Computed values

Formula; Symmetry; Functional; Remark; Total magnetic moment per atom [μB per atom]
Li-Ni-Cd-Sn compound Li₂Ni₅CdSn₂; R3m; r²SCAN; -; 0.00
CuNi₄O₈ (copper nickel oxide); Cm; r²SCAN; -; 0.00
CaAl₂ThO₆ (calcium aluminum thorium oxide); Pmn2₁; PBE; -; 0.00
La-Th-Bi compound LaThBi; I4/mmm; r2SCAN+rVV10; -; 0.00
Ba₂AgReO₆ (barium silver rhenium oxide); Fm-3m; r²SCAN; -; 0.00
orthorhombic TiNiSi; Pnma; PBEsol; -; 0.00
Sm-Pd-In compound SmPd₆In; I4/mmm; r²SCAN; 4f moments left out; 0.00
CsLaAl₄Si₄ (cesium lanthanum aluminum silicide); P-3m1; r²SCAN; -; 0.00
NaVCl₃ (sodium vanadium chloride); P312; r2SCAN+U; -; 0.00
Rb3Mn2O8; R-3m; r²SCAN; -; 0.08
Na3VNF5; P1; r2SCAN+U; -; 0.00
AcAlF₆ (actinium aluminum fluoride); P4/nmm; r2SCAN+rVV10; -; 0.00
YBiAl₂O₆ (yttrium bismuth aluminum oxide); Pmc2₁; r²SCAN; -; 0.00
NaCa₃TiO₅ (sodium calcium titanium oxide); C2/m; r²SCAN; -; 0.00
La2ZnCoO6; R-3; r2SCAN+U; -; 0.00
Fe-Co-Pt compound Fe₃CoPt₂; P-3m1; PBE; -; 1.93